Calculated properties

With r2SCAN meta-GGA, we obtain for InGaO2 (space group R32) a ΔH_f of -1.52 eV/atom.

Calculations on Be31InTe32 (space group P-43m, No. 215) with r2SCAN meta-GGA yield a net magnetization of 0.00 μB per atom.

Calculations on MgZnPN3 (space group Cc, No. 9) with r2SCAN meta-GGA yield a ΔH_f of -0.84 eV/atom.

Calculations on Zr2Ta2C3N (space group R-3m, No. 166) with r2SCAN meta-GGA yield a bulk modulus of 291 GPa.

Calculations on 4H-BaGeO3 with HSE06 hybrid DFT yield a computed band gap of 3.20 eV.

With r2SCAN meta-GGA, we obtain for Mg3Be4P4H2 (space group R-3m) a net magnetization of 0.00 μB per atom.

Calculations on MgNiRhIn (space group F-43m, No. 216) with r2SCAN meta-GGA yield an average volume per atom of 15.0 Å3/atom.

With r2SCAN meta-GGA, we obtain for Ti5Hg3B4CN (space group P3m1, No. 156) (treated as non-magnetic) a ΔH_f of -0.93 eV/atom.

Calculations on Ta2WS6 (space group Cm, No. 8) with r2SCAN meta-GGA yield a bulk modulus of 42 GPa.

Calculations on Ge11Se20F4 (space group P-4) with G0W0 with the Wannier-Mott model (from r2SCAN) (remark: with the binding by the Wannier-Mott model) yield a computed G0W0+BSE optical gap of 2.71 eV and a lowest zero-momentum exciton energy E_X (G0W0/BSE) of 2.71 eV.

With HSE06 hybrid DFT, we obtain for Na2MgGeO4 (space group C222_1, No. 20) a computed band gap of 5.00 eV.

Calculations on LaMgBePN4 (space group P1) with HSE06 hybrid DFT yield a ΔH_f of -1.12 eV/atom.